Simulation summary

| formula | space group | theory | result |
|---|---|---|---|
| Na2CeMnSe4 | P2/m | r2SCAN | E_above_hull 26 meV per atom; E_coh 3.90 eV atom⁻¹; mass per unit volume 4.70 g/cm^3 |
| ordered CrAs0.75P0.25 | Pmm2 | r2SCAN | elastic constant C11 190 GPa; elastic constant C12 78.8 GPa; elastic constant C13 59.8 GPa; elastic constant C22 157 GPa; elastic constant C23 87.6 GPa; elastic constant C33 155 GPa |